| formula | symmetry | case | theory | electron affinity [eV] | experiment |
|---|---|---|---|---|---|
| hexagonal cadmium selenide (10-10) | - | 7.6 Å film | PBE | 4.38 | CdSe (wurtzite, P63mc): electron affinity = 4.95 eV (300 K) |
| indium(I) iodide (InI) | - | (001) surface slab, about 12 Å thick, with Au for the outermost In | RPBE+D3 | 3.96 | - |
| CaCdCl₄ | C2/m | freestanding sheet, 2 layers | r²SCAN+D3(BJ) | 3.81 | - |
| sodium yttrium sulfide (NaYS₂) | R-3m | (11-20) surface plane, 3.9 Å film | r2SCAN | 2.26 | - |